| formula | symmetry | case | theory | remark | result |
|---|---|---|---|---|---|
| Ag2 Cd1 Ge1 Te4 | #82 | neutral Cd-on-Ge antisite, relative to the pure elements, supercell of 32 atoms | SCAN+rVV10 | doubtful: it includes the strain energy of another functional's geometry | formation energy 0.1 eV |
| In1 N3 O6 Tl2 | #5 | - | r2SCAN | doubtful: the cell and its end members may not have kept one structure | excess enthalpy over a mechanical mixture of P3121 TlNO2 and P3121 InNO2 -1.581 meV per atom |
| PdSnS | P213 | - | HSE06 | - | calculated minimum direct energy gap 0.718 eV |
| Ga8 Ru3 Y3 | #12 | neutral Ga self-interstitial, supercell of 28 atoms | PBEsol | - | DOS within ~0.4 eV of EF 0.490 states/eV per atom |
| Fe6Co4PdNi | P2/m | neutral Pd-on-Co antisite (site 1 of 2), 24-atom cell, from the pure elements | r2SCAN | doubtful: it includes the strain energy of another functional's geometry | formation energy 0.9 eV |
| Al1 Ga3 Mg4 Se6 Te4 | #8 | - | HSE06+D3(BJ) | doubtful: it includes the strain energy of another functional's geometry | excess enthalpy over a mechanical mixture of P-3m1 Mg2Ga2Te2Se3 and P-3m1 Mg2Al2Te2Se3 0.320 meV per atom |
| Fe3Ge | Pm-3m | (111) surface, 8.3 Å film | LDA | - | magnetic moment per atom 1.7 μB per atom |
| B2 C2 Fe1 Mn3 | #6 | - | MACE-MPA-0 (machine-learned potential) | doubtful: it relaxed to a cell whose proportions differ from the given one's by over 8% | isotropic shear modulus μ (Hill approximation) 128.6 GPa; Hill-averaged Young's modulus 323.5 GPa; maximum zone-centre vibrational frequency of the computational cell 601.6 cm-1; excess enthalpy over a mechanical mixture of Pm Mn3FeB4 and Pm Mn3FeC4 39.50 meV per atom; isotropic Poisson ratio (VRH) 0.258; aggregate compressional wave velocity VP 7.255 km/s |
| ZrTiSe3Te | Pm | neutral Se vacancy (site 3 of 6), 24-atom cell | r²SCAN+D3(BJ) | - | DOS within ~0.4 eV of EF 0.519 states/eV per atom |
| C3 Mo2 V2(001) slab | #12 | thickness t = 15.2 Å | PBEsol | - | surface energy σ 2.7 J/m² |
| Ni2 Pd5 | #139 | - | SevenNet-0 (machine-learned potential) | without LO-TO splitting | top zone-centre optical mode 228 cm-1 |
| O3 Sn2 | - | P dopant on a Sn site (6-fold site) in a sheet, sublattice concentration 1/12 | r²SCAN+D3(BJ)-ATM | doubtful | E_vac − EF 3.3 eV |
| La3Pd6Zn2Al | P-3m1 | - | r2SCAN | - | unit-cell parameter a 5.726 Å; c-axis lattice parameter 8.750 Å; theoretical density 8.108 g/cm^3; average nearest-neighbor distance 2.680 Å; min. internuclear distance 2.550 Å |
| Ge2 Hf1 O7 Sn1 | #5 | - | HISS | - | calculated maximum gap around the Fermi energy 4.490 eV; calculated E_gap (HOMO-LUMO) 4.490 eV |
| Ge7 Ni12 Pd2 | #174 | - | r2SCAN | - | DOS within ~0.4 eV of EF 0.409 states/eV per atom |
| Sc2V3O8 | C2/m | (100) surface, 9.9 Å film | r²SCAN+rVV10 | - | magnetic moment per atom 0.4 μB per atom |
| As1 Cs1 F4 | #5 | - | HSEsol+SOC | - | electron effective mass m* 1.27 m_e |
| O5 Ta2 | #59 | Cr dopant on a Ta site, Cr doping level: 6.25% | r2SCAN | doubtful: differences from other cells or methods may come from unequal k-meshes, smearings or other settings | max. atomic spin moment ms 0.944 μB |
| Pb4 S4 Se1 Sn1 | #44 | - | HISS+SOC | doubtful: the gap is so narrow that the bands may be inverted | electron effective mass m* 0.08 m_e |
| Ge2 Se1 Te1(11-20) slab | #160 | thickness t = 6.1 Å | HSE06 | - | ionisation energy 5.3 eV |
| Cs3 O4 Re1(100) slab | #121 | thickness t = 6.7 Å | PBEsol | - | surface energy σ 0.2 J/m² |
| As1 Sc4 Se4(110) slab | #87 | thickness t = 6.0 Å | vdW-DF-cx | - | surface energy σ 1.2 J/m² |
| Ge1 Ir1 La1 | #198 | - | PBEsol | - | volume per atom 22 Å^3/atom |
| Mg1 O16 W4 Zn3 | #3 | neutral O vacancy defect (site 1 of 8), supercell of 24 atoms | r2SCAN | - | total spin moment per cell 2 μB |
| Mo4 Si3 V1 | - | (101) surface slab, about 11 Å thick, orientation given in the ordered crystal's axes, with tungsten in place of the outermost molybdenum | r2SCAN | - | DOS within ~0.2 eV of EF 0.760 states/eV per atom |
| CrB-type WB | - | Ga dopant on a B site, sublattice concentration 1/14 | SOGGA | - | DOS within ~0.4 eV of EF 0.379 states/eV per atom |
| KAuO2 | Cmcm | (100) surface, 8.7 Å film | HSE06 | - | calculated minimum direct energy gap 3.303 eV |
| MnTi2O4 | I41/amd | - | HSE06 | doubtful | max. atomic spin moment ms 4.428 μB |
| MoRu2Ni | - | (100) film, about 8 Å thick ({11-20} on the underlying hexagonal axes), with Cu for the outermost Ni | PBEsol | - | E_vac − EF 4.5 eV |
| N1 S1 Sc2 | #194 | - | r2SCAN | - | volume per atom 14 Å^3/atom |
| Ta5 W1(110) slab | #123 | thickness t = 9.2 Å | HSE06 | - | calculated Eg 0.0 eV |
| Ba2 Cu1 Si3 | #69 | - | MS1 | - | calculated Eg 0.0 eV |